First-principles data

orthorhombic CeZn<sub>2</sub>GaAl (space group Imm2)
functional: rMS-RPBEl
theoretical band gap: 0.00 eV

orthorhombic hydrogen chloride, at a pressure of 1 GPa
functional: DD-r2SCANH
theoretical band gap: 9.73 eV

chalcopyrite silver indium ditelluride, (100) in-plane biaxial strain of -1.6%
functional: evGW0@r2SCAN
theoretical band gap: 0.92 eV
lab value: unstrained AgInTe2 (chalcopyrite, I-42d): band gap = 0.97 eV (300 K)

rhombohedral Cd<sub>5</sub>SSe<sub>4</sub> (space group R3m)
functional: MGGAC
hole mass (harmonic mean over directions): 0.389 m_e

rhombohedral CdZn<sub>3</sub>SeTe<sub>3</sub> (space group R3m), at a pressure of 4 GPa
functional: r2SCAN meta-GGA
change in volume: -6.597 %

hexagonal Sr<sub>2</sub>Zn<sub>2</sub>GeSn (space group P-6m2)
functional: PET-OMat-S (machine-learned potential)
formation energy: -0.51 eV per atom

PbHgTeSe (space group Cm)
functional: PBEsol+U
remark: doubtful
mean electron effective mass: 0.56 electron masses

monoclinic CsKLi<sub>2</sub>ZrSe<sub>4</sub> (space group P2), uniaxial strain ε = -1% along [100]
functional: r2SCAN meta-GGA
energy relative to the unstrained cell: 0.294 meV/atom
uniaxial stress, positive in tension: -0.302 GPa

tetragonal CdCu<sub>2</sub>Zn<sub>4</sub> (space group I4/mmm)
functional: vdW-DF2
volume: 17.6 Å³ per atom

triclinic RbTaOIBr<sub>3</sub> (space group P1)
functional: HSE06+D3(BJ)
shear modulus (Hill average): 13.88 GPa
Young's modulus (Hill average): 33.26 GPa
highest zone-centre vibration of the computed cell: 589.2 cm⁻¹
energy of mixing from RbTaOBr4 and RbTaOI4 in the C2 structure: 9.002 meV/atom
Poisson's ratio (Hill average): 0.198

orthorhombic Sc<sub>3</sub>InO<sub>4</sub>Cl<sub>2</sub>Br<sub>2</sub> (space group Fmm2)
functional: rVV10
bulk modulus: 39 GPa

tetragonal Ta<sub>5</sub>Pd<sub>2</sub> (space group I4/mmm), (001) in-plane biaxial strain of +2.4%
functional: r2SCAN meta-GGA
lowest optical phonon at the zone centre (negative if imaginary): 62.35 cm⁻¹

Zn3Cu (space group I4/mmm)
functional: HSE06 hybrid DFT
volume: 13.8 Å³ per atom

trigonal In<sub>6</sub>PAs<sub>2</sub>Sb<sub>3</sub> (space group P3m1)
functional: r2SCAN+D4
volume: 31.0 Å³ per atom

tetragonal Al<sub>4</sub>La (space group I4/mmm)
functional: DFT (PBEsol)
volume: 20.7 Å³ per atom

orthorhombic KCuO (space group Cmcm)
functional: DFT (PBEsol)
formation energy: -0.97 eV per atom

RhAl3S6 (space group R-3), +1.6% uniaxial strain along [0001]
functional: PBEsol+DMFT
largest lasting moment of a d shell in the paramagnet: 0.022 μB
largest instantaneous moment of a d shell: 1.154 μB

tetragonal Li<sub>2</sub>GaScO<sub>4</sub> (space group I-4)
functional: HSEsol
theoretical smallest direct gap: 6.179 eV
shear modulus (Hill average): 35.59 GPa
Young's modulus (Hill average): 94.08 GPa
elastic constant C11: 100.2 GPa
elastic constant C12: 73.19 GPa
elastic constant C13: 80.14 GPa

hexagonal Zr<sub>2</sub>TaB<sub>6</sub> (space group P6/mmm)
functional: DFT (PBEsol)
resistivity at 300 K: 5.7 μΩ cm

tetragonal MgZn<sub>2</sub>S<sub>2</sub>Se (space group I-4m2)
functional: DFT (PBEsol)
static dielectric constant: 8.6

trigonal HgSbP (space group P3m1)
functional: HSE06 hybrid DFT
density of states within about 0.2 eV of the Fermi level: 0.122 states/eV per atom

tetragonal Mg<sub>2</sub>SnGeP<sub>4</sub> (space group I-4)
functional: DFT (PBEsol)
theoretical band gap: 1.48 eV

rhombohedral PbGe<sub>3</sub> (space group R-3m), in the unit cell of SnGe<sub>3</sub>
functional: HSEsol
density of states within about 0.2 eV of the Fermi level: 0.051 states/eV per atom

tetragonal Li<sub>2</sub>TlPO<sub>4</sub> (space group I-42m)
functional: r2SCAN meta-GGA
mean electron effective mass: 0.72 electron masses